With r2SCAN+rVV10, we obtain for Cr2GeTe3 [P6_3/mmc, no. 194] a maximum local magnetic moment of 3.79 Bohr magnetons, a saturation magnetic polarisation Js of 0.64 T, a magnitude of the spin polarisation of the Fermi-level density of states of 99 % and a lowest energy among non-FM spin configurations, referenced to FM of 86 meV per magnetic atom. With r2SCAN meta-GGA, we obtain for Ag3Ge5P6 [I-43m, no. 217] a computed minimum direct band gap of 0.73 eV. In experiments on it, the band gap is 0.76 eV (single crystal, p-type).